DFT results

rhombohedral Sn₃Si₄C₃ (R3m), biaxially strained by +1% in the (0001) plane by DFT (r2SCAN) (remark: doubtful) => density of states within about 0.2 eV of the Fermi level 0.135 states/eV per atom, energy relative to the unstrained cell 1.878 meV/atom
rhombohedral Y₂LuAlO₆ (R3̄), biaxially strained by -1% in the (101̄0) plane by hybrid DFT (HSE06) => calculated smallest direct gap 5.808 eV
orthorhombic Bi₂WO₆ (Aea2), under 4 GPa by DD-PBE0+SOC => calculated smallest direct gap 3.109 eV
Ag2BiGaSe4 (I-4), on the lattice of Ag2InGaSe4 by DFT-PBEsol => lowest optical phonon at the zone centre (negative if imaginary) -29.25 cm⁻¹